DFT results

According to EAM (force field), Zr2Al (I4/mcm) (remark: doubtful: it relaxed to a cell whose proportions differ from the given one's by over 8%) has a lowest optical phonon frequency at Γ (imaginary shown as negative) of 74.34 cm^-1.

At the r2SCAN level, ordered Mg<sub>0.5</sub>Zn<sub>0.5</sub>O (R3m) (under 4 GPa) shows a lowest optical phonon frequency at Γ (imaginary shown as negative) of 116.5 cm^-1, an average high-frequency dielectric constant of 3.451 and a directionally averaged long-wavelength refractive index of 1.858.

According to SevenNet-0 (machine-learned potential), NiCoGeSi (Pmc2<sub>1</sub>) has a lowest optical phonon frequency at Γ (imaginary shown as negative) of 105.4 cm^-1.

According to HSE12s, RhTi<sub>3</sub> (Fm-3m) (remark: not the ground state) has a lowest optical phonon frequency at Γ (imaginary shown as negative) of 179.0 cm^-1.

At the PET-OMat-S (machine-learned potential) level, Zn<sub>2</sub>LiCsP<sub>2</sub> (P-3m1) shows a lowest optical phonon frequency at Γ (imaginary shown as negative) of 49.55 cm^-1.

According to PET-OMAD-S (machine-learned potential), diindium pentatelluride (I4/m) ((001) biaxial strain, ε = -1.5%) has a lowest optical phonon frequency at Γ (imaginary shown as negative) of 39.26 cm^-1.

At the CAM-B3LYP level, MgCaSrTe<sub>3</sub> (C2/c) shows a lowest optical phonon frequency at Γ (imaginary shown as negative) of -110.4 cm^-1.

At the r2SCAN level, V3PtN (Pm-3m) shows a lowest optical phonon frequency at Γ (imaginary shown as negative) of 149.5 cm^-1.

According to MACE-MPA-0 (machine-learned potential), 4H-Ag (P63/mmc) (-1.2% uniaxial strain along [11-20]) has a lowest optical phonon frequency at Γ (imaginary shown as negative) of 44.03 cm^-1.

At the r2SCAN level, ZnCoZr (Cmcm) (-0.8% [001] uniaxial strain) shows a lowest optical phonon frequency at Γ (imaginary shown as negative) of 132.6 cm^-1.

According to PBEsol, CuRu<sub>2</sub>Nb<sub>3</sub> (P4/mmm) has a lowest optical phonon frequency at Γ (imaginary shown as negative) of 94.40 cm^-1.

At the PBEsol level, Bi<sub>2</sub>Sr<sub>2</sub>O<sub>7</sub> (Imma) (-1.6% [001] uniaxial strain) shows a lowest optical phonon frequency at Γ (imaginary shown as negative) of 35.81 cm^-1.